Computed values

Q: What does GGA-PBEsol give for Al6B2N2As5P [P1] (remark: doubtful: it relaxed to a cell whose proportions differ from the given one's by over 8%)?
A: The enthalpy of formation is -0.29 eV atom⁻¹.

Q: What does GGA-PBEsol give for Nb2MoW3Cr2N4 [I4mm]?
A: The enthalpy of formation is -0.58 eV atom⁻¹.

Task: estimate the N12 result for CsCaMnCl6 [C2] (remark: doubtful: it includes the strain energy of another functional's geometry).
Answer: enthalpy of formation -1.60 eV atom⁻¹

Q: What does WC give for Ti3Pd3GeSi2 [Imm2] (remark: doubtful: it includes the strain energy of another functional's geometry)?
A: The enthalpy of formation is -0.69 eV atom⁻¹.

Q: What does N12 give for Ag5Cu [Cm] (remark: doubtful: it includes the strain energy of another functional's geometry)?
A: The enthalpy of formation is 0.05 eV atom⁻¹.

Task: estimate the r2SCAN+SOC result for HgZn2S2Se [P3m1] (remark: doubtful: it includes the strain energy of another functional's geometry).
Answer: enthalpy of formation -0.67 eV atom⁻¹

Task: estimate the OFR2 result for Sc2Cu2In [P4/mbm] (remark: doubtful: it includes the strain energy of another functional's geometry).
Answer: enthalpy of formation -0.41 eV atom⁻¹

Q: What does PET-OMAD-S (machine-learned potential) give for BaZnBiSb [I4/mmm]?
A: The enthalpy of formation is -0.59 eV atom⁻¹.

Q: What does r2SCAN+D3(BJ)-ATM give for Ba2Cu2BiS5 [C2/m]?
A: The enthalpy of formation is -1.27 eV atom⁻¹.

Q: What does GGA-PBEsol give for LaCu2P2 [P-3m1]?
A: The enthalpy of formation is -0.73 eV atom⁻¹.

Q: What does r2SCAN+rVV10 give for In7Te10 [R32] (remark: doubtful: it includes the strain energy of another functional's geometry)?
A: The enthalpy of formation is -0.42 eV atom⁻¹.

Task: estimate the r2SCAN+D3(BJ) result for a 2D form of Sn3S4Se2 [C2/m] (1 monolayer).
Answer: enthalpy of formation -0.46 eV atom⁻¹

Q: What does r2SCAN+rVV10 give for CdPbAsSb [Cc] (remark: doubtful: it includes the strain energy of another functional's geometry)?
A: The enthalpy of formation is 0.02 eV atom⁻¹.

Task: estimate the GGA-PBEsol result for Li4SnSiS6 [P1].
Answer: enthalpy of formation -0.99 eV atom⁻¹

Q: What does OFR2 give for HfPdSi [P-62m] (remark: doubtful: it includes the strain energy of another functional's geometry)?
A: The enthalpy of formation is -0.91 eV atom⁻¹.

Q: What does PET-MAD-S 1.6 (machine-learned potential) give for Pt8Sn [I4/mmm]?
A: The enthalpy of formation is -0.16 eV atom⁻¹.

Task: estimate the r2SCAN meta-GGA result for La2RuRh3Si2P2 [C2].
Answer: enthalpy of formation -1.15 eV atom⁻¹

Q: What does GGA-PBEsol give for IrRh2In3 [Cmmm]?
A: The enthalpy of formation is -0.31 eV atom⁻¹.

Task: estimate the GGA-PBEsol result for Mg2Sc3Pd4 [P-3m1].
Answer: enthalpy of formation -0.71 eV atom⁻¹

Q: What does DFT-LDA give for Cs2AgCuBr6 [I4/mmm] (remark: doubtful: it includes the strain energy of another functional's geometry)?
A: The enthalpy of formation is -1.20 eV atom⁻¹.

Q: What does rVV10 give for Hf2TeS3 [P-3m1]?
A: The enthalpy of formation is -1.44 eV atom⁻¹.

Task: estimate the r2SCAN+D3(BJ) result for CaCdI4 [C2/m].
Answer: enthalpy of formation -1.53 eV atom⁻¹

Task: estimate the GGA-PBEsol result for EuH2 [Pnma].
Answer: enthalpy of formation -0.66 eV atom⁻¹

Task: estimate the BEEF-vdW result for Li2NbO3 [C2/m] (remark: doubtful: it includes the strain energy of another functional's geometry).
Answer: enthalpy of formation -2.41 eV atom⁻¹